When the reaction SiH3CH3(g) → SiH3* + CH3* (dissociative adsorption) at the two atoms of the upper terrace's last dimer (bare Si and bare Si) on otherwise hydrogen-covered silicon (001)-(2×1) surface with SB steps in the rebonded configuration (periodic surface cell, 4.73 nm²) is calculated with RPBE//r²SCAN+rVV10 (remark: not checked against measurements; a bare dimer is flat rather than buckled in some state), the adsorption energy before reaction, E(adsorbed) − E(separated) is 0.15 eV and the E_rxn (product vs. separated reactants) is -1.73 eV.

When the reaction O-Ge(OMe)3* + H2O → O-Ge(OH)(OMe)2* + MeOH (co-reactant's ligand exchange; following O-H* + Ge(OMe)4 → O-Ge(OMe)3* + MeOH; the grafted Ge is bonded to one O of the surface) on α-cristobalite SiO2(101) at a hydroxyl coverage of 4.9 nm⁻² (one OH per silanol Si) (slab area 1.63 nm² per cell) is calculated with RPBE//r²SCAN+rVV10 (remark: not checked against measurements), the E(pre-reaction complex) − E(surface) − E(gas-phase reactant) is -0.39 eV, the ΔE from infinitely separated reactants to infinitely separated products is -0.02 eV, the E(separated products) − E(separated reactants) at the best site found is -0.08 eV, the ΔE (separated reactants → adsorbed products, before desorption) is -0.31 eV and the ΔE_des (gaseous product) is 0.29 eV.

When the etch step CHF3(g) → CHF2 (on 1 O and 1 Ru) + F (on 1 Ru) (CHF3 breaking its C-F bond) on adsorbate-free RuO2(110) (1.18 nm^2 surface supercell) is calculated with r²SCAN+rVV10 (remark: not checked against measurements; r2SCAN+rVV10's magnetism here may be an artefact), the E_ads of the reactant prior to reaction (more negative = stronger binding) is -0.80 eV and the product energy with respect to the separated reactants is -2.09 eV.

When the reaction SnH4(g) + H* → SnH3* + H2(g) (exchange with a surface group; the two bonds swap partners) at a surface Ge atom on Ge(001)-(2×1)-H surface (periodic surface cell, 2.56 nm²) is calculated with r²SCAN+rVV10 (remark: not checked against measurements), the adsorption energy before reaction, E(adsorbed) − E(separated) is -0.25 eV, the reaction energy after desorption of the gaseous product, relative to the separated reactants is -0.66 eV, the reaction energy ΔE, separated reactants → adsorbed products (before desorption) is -0.67 eV and the energy required to desorb the gaseous product is 0.01 eV.

We ran rev-vdW-DF2//r²SCAN+rVV10 on the reaction CoCp2 → Co(C5H5)* + C5H5* (dissociative adsorption) on bare Co(0001) (0.84 nm² cell) (remark: not checked against measurements) and found that its adsorption energy before reaction, E(adsorbed) − E(separated) is -0.92 eV, its E_rxn (product vs. separated reactants) is -2.47 eV and its product energy referenced to the separated reactants, at the energetically preferred site found is -2.77 eV.

We ran HSE06-D3(BJ)//r²SCAN+rVV10 on the reaction NH2N(CH3)2(g) → NH2* + N(CH3)2* (dissociative adsorption; NH2 goes to the Ga rest atom and N(CH3)2 to the Ga adatom) at an adatom and the nearest rest atom (bare Ga and bare Ga) on clean GaN(0001)-2×2 with Ga adatoms (1.05 nm² cell) (remark: not checked against measurements) and found that its adsorption energy before reaction, E(adsorbed) − E(separated) is -1.66 eV and its E_rxn (product vs. separated reactants) is -3.59 eV.

When the ligand transfer F* + Zn(acac)2 → acac* + ZnF(acac), which hands acac to a top Li atom (originally bonded to 5 F) on LiF(100) (1.18 nm^2 surface supercell) is calculated with ωB97M-V//r²SCAN+rVV10 (remark: not checked against measurements; crowded by its periodic images), the E_ads of the reactant prior to reaction (more negative = stronger binding) is -1.20 eV.

We ran r²SCAN+rVV10 on the etch step *Pt + *OH + HBr(g) → *Pt-Br + H2O(g) (HBr turning OH into H2O; once the site has reacted with 1 HBr) on Pt(111) carrying a (2×2) overlayer of O at θ = 0.25 ML in threefold fcc hollows (1.07 nm^2 surface supercell) (remark: not checked against measurements; its electronic state is in doubt) and found that its E_ads of the reactant prior to reaction (more negative = stronger binding) is -0.61 eV, its ΔE_r from isolated reactants to desorbed products is -1.64 eV, its reaction energy before product desorption, relative to the separated reactants is -2.14 eV and its E_des(product) is 0.50 eV.

We ran r²SCAN+rVV10 on the reaction OH* + EtOH → OEt* + H2O (surface group's replacement) on hydroxylated monoclinic HfO2(-111), with 2.3 terminal OH and 2.3 bridging OH per nm² (slab area 1.31 nm² per cell) (remark: not checked against measurements) and found that its E(pre-reaction complex) − E(surface) − E(gas-phase reactant) is -1.52 eV, its ΔE from infinitely separated reactants to infinitely separated products is -0.06 eV, its E(separated products) − E(separated reactants) at the best site found is -0.16 eV, its ΔE (separated reactants → adsorbed products, before desorption) is -1.23 eV and its ΔE_des (gaseous product) is 1.17 eV.

When the reaction PH3(g) + Cl* → PH2* + HCl(g) (exchange with a surface group; the molecule's H atom bonds to the surface group's Cl atom, and the rest of the molecule stays on the surface) at a surface In atom on otherwise clean InSb(110) (a neighbouring Sb bears H, 1.80 nm² cell) is calculated with HSE06-D3(BJ)//r²SCAN+rVV10 (remark: not checked against measurements), the adsorption energy before reaction, E(adsorbed) − E(separated) is -0.98 eV, the reaction energy after desorption of the gaseous product, relative to the separated reactants is 0.89 eV, the energy of the separated products relative to the separated reactants, at the best site found is 0.65 eV, the reaction energy ΔE, separated reactants → adsorbed products (before desorption) is 0.30 eV and the energy required to desorb the gaseous product is 0.59 eV.

We ran RPBE//r²SCAN+rVV10 on the ligand transfer F* + SiFCl3 → Cl* + SiF2Cl2, which hands Cl to a top Al atom (originally bonded to 3 O and 3 F) on fluorinated α-Al2O3(0001), with 15.3 F per nm² (1.37 nm² cell) (remark: not checked against measurements) and found that its E_ads of the reactant prior to reaction (more negative = stronger binding) is 0.18 eV and its ΔE (separated reactants → separated products, most stable surface structure found) is 0.83 eV.

When the reaction OH* + NH3 → NH2* + H2O (surface group's replacement) on OH-covered wurtzite ZnO(0001) with 5.6 bridging OH groups per nm² (periodic surface cell, 1.08 nm²) is calculated with HSE06-D3(BJ)//r²SCAN+rVV10 (remark: not checked against measurements; the polar slab has an unscreened field), the adsorption energy before reaction, E(adsorbed) − E(separated) is -1.18 eV.

We ran HSE06-D3(BJ)//r²SCAN+rVV10 on the etch step (*C)2(*CH)CH + I(g) → (*C)2(*CH)C• + HI(g) (I• taking H) on diamond(100)-(2×1):H, one H on each dimer atom (1.01 nm^2 surface supercell) (remark: not checked against measurements; the gas has taken charge in one state, which semilocal DFT tends to put too low; without the halogen atom's spin-orbit coupling) and found that its E_ads of the reactant prior to reaction (more negative = stronger binding) is -0.46 eV.

When the ligand transfer F* + AlCl2(CH3) → Cl* + AlFCl(CH3), which hands Cl to a top Mg atom (originally bonded to 5 F) on MgF2(110) (1.58 nm^2 surface supercell) is calculated with r²SCAN+rVV10 (remark: not checked against measurements), the E_ads of the reactant prior to reaction (more negative = stronger binding) is -2.34 eV.

We ran r²SCAN+rVV10 on the ligand transfer F* + SiCl3(CH3) → Cl* + SiFCl2(CH3), which hands Cl to the added Zr atom (originally bonded to 6 F) on β-ZrF4(100) decorated with a single ZrF4 unit (1.54 nm^2 surface supercell) (remark: not checked against measurements) and found that its E_ads of the reactant prior to reaction (more negative = stronger binding) is -0.56 eV, its ΔE_r from isolated reactants to desorbed products is -0.07 eV, its reaction energy before product desorption, relative to the separated reactants is -0.82 eV, its E_des(product) is 0.76 eV and its ΔE (separated reactants → separated products, most stable surface structure found) is -0.25 eV.

We ran r²SCAN+rVV10 on the etch step (*N)Si(OH)3 + H2O(g) → *NH + Si(OH)4(g) (H2O breaking the last Si-N back bond; once the site has reacted with 2 H2O) on β-Si3N4(0001) with 6.0 OH and 6.0 NH per nm² (1.50 nm² cell) (remark: not checked against measurements; the reference surface relaxed to a lower form; the surface is metastable, as it has a lower form) and found that its E_ads = E(surface + reactant) − E(surface) − E(reactant) is -0.68 eV, its relative energy of the separated products (separated reactants = 0) is -0.04 eV, its energy of the adsorbed products relative to the separated reactants is -1.22 eV and its E_des of the gaseous product is 1.18 eV.

We ran r²SCAN+rVV10 on the reaction H2(g) + Cl* → H* + HCl(g) (exchange with a surface group; the molecule's H atom bonds to the surface group's Cl atom, and the rest of the molecule stays on the surface) at a surface Ga atom on otherwise clean GaSb(110) (a neighbouring Sb bears H, 1.58 nm² cell) (remark: not checked against measurements) and found that its adsorption energy before reaction, E(adsorbed) − E(separated) is -0.09 eV, its reaction energy after desorption of the gaseous product, relative to the separated reactants is 1.16 eV, its reaction energy ΔE, separated reactants → adsorbed products (before desorption) is 0.64 eV and its energy required to desorb the gaseous product is 0.52 eV.

When the reaction CH3(g) + H* → CH4(g) (abstraction by a radical) at a surface Ge atom next to Ge on H-saturated Si(001)-(2×1) surface (slab area 2.36 nm² per cell) is calculated with HSE06-D3(BJ)//r²SCAN+rVV10 (remark: not checked against measurements), the E(pre-reaction complex) − E(surface) − E(gas-phase reactant) is -0.16 eV, the ΔE from infinitely separated reactants to infinitely separated products is -1.56 eV, the ΔE (separated reactants → adsorbed products, before desorption) is -1.72 eV and the ΔE_des (gaseous product) is 0.16 eV.

We ran rev-vdW-DF2//r²SCAN+rVV10 on the reaction O-H* + SiH2Cl2 → O-SiH2Cl* + HCl (first ligand exchange) on hydroxylated bixbyite In2O3(111) with 3.4 bridging OH nm⁻² (slab area 1.78 nm² per cell) (remark: not checked against measurements; includes a rearrangement of the surface) and found that its E(pre-reaction complex) − E(surface) − E(gas-phase reactant) is -1.42 eV.

When the ligand transfer O* + SF4 → O-SF3* + F*, which hands F to a top La atom (originally bonded to 6 O) on bare (0001) surface of hexagonal La2O3 (1.20 nm^2 surface supercell) is calculated with HSE06-D3(BJ)//r²SCAN+rVV10 (remark: not checked against measurements), the E_ads of the reactant prior to reaction (more negative = stronger binding) is -1.45 eV, the product energy with respect to the separated reactants is -1.89 eV and the energy change of reaction from isolated reactants to product, best site found is -3.02 eV.

We ran HSE06-D3(BJ)//r²SCAN+rVV10 on the etch step *Ta + *OH + HI(g) → *Ta-I + H2O(g) (HI turning OH into H2O) on OH-terminated amorphous Ta2O5 (4.7 OH nm⁻²) (site Ta initially bonded to O at 1.86, 1.90, 1.93, 1.97, 2.16 and 2.17 Å, 1.27 nm² cell) (remark: not checked against measurements; one patch of a glass that a learned potential made; the surface is metastable, as it has a lower form) and found that its E_ads = E(surface + reactant) − E(surface) − E(reactant) is -0.64 eV, its relative energy of the separated products (separated reactants = 0) is -0.45 eV, its ΔE_r for the most favorable site identified (isolated reactants → isolated products) is -0.75 eV and its energy of the adsorbed products relative to the separated reactants is -0.59 eV.

We ran HSE06-D3(BJ)//r²SCAN+rVV10 on the ligand transfer F* + CH3OH → OCH3* + HF, which hands OCH3 to a top Ga atom (originally bonded to 3 F and 2 O) on fluorinated β-Ga2O3(010), θ(F) = 11.6 nm⁻² (1.37 nm^2 surface supercell) (remark: not checked against measurements; the surface is metastable, as it has a lower form) and found that its E_ads of the reactant prior to reaction (more negative = stronger binding) is -1.70 eV, its ΔE_r from isolated reactants to desorbed products is -0.22 eV, its reaction energy before product desorption, relative to the separated reactants is -1.30 eV and its E_des(product) is 1.09 eV.

When the reaction H2O → OH* + H* (dissociative adsorption) on single-layer h-BN (slab area 1.35 nm² per cell) is calculated with r²SCAN+rVV10 (remark: not checked against measurements), the E(pre-reaction complex) − E(surface) − E(gas-phase reactant) is -0.15 eV and the energy change on forming the product from the separated reactants is 1.09 eV.

We ran rev-vdW-DF2//r²SCAN+rVV10 on the ligand transfer F* + HCOOH → HCOO* + HF, which hands HCOO to a top Zr atom (originally bonded to 5 F and 3 O) on fluorinated m-ZrO2(-111), F areal density 18.0 × 10¹⁴ cm⁻² (1.33 nm^2 surface supercell) (remark: not checked against measurements; the starting site has a lower form; the surface is metastable, as it has a lower form) and found that its E_ads of the reactant prior to reaction (more negative = stronger binding) is -1.02 eV, its reaction energy before product desorption, relative to the separated reactants is -0.19 eV and its ΔE (separated reactants → separated products, most stable surface structure found) is -0.34 eV.